[PBEsol] In2Rh2Sn (space group P-3m1), (0001)-plane biaxial strain: +3%, cell clamped out of plane (remark: without LO-TO splitting): highest-frequency Γ mode without LO–TO splitting = 186 cm^-1